Simulation summary

Boltzmann equation in the hybrid HSE06 run on holmium titanate pyrochlore finished: mean fractional phonon linewidth ⟨Γ/ω⟩ at room temperature from HSE06 = 34.5 %
Boltzmann equation in the hybrid HSE06 run on Sc2SiS [R-3m, No. 166], temperature: 300 finished: mean fractional phonon linewidth ⟨Γ/ω⟩ at room temperature from HSE06 = 0.7 %, proportion of lattice thermal conductivity due to interband phonon tunnelling at room temperature (Boltzmann transport, HSE06) = 0.84 %